## cubic RhCoHgAl (space group F-43m, No. 216)
MACE-MPA-0 (machine-learned potential) results
formation energy: -0.10 eV/atom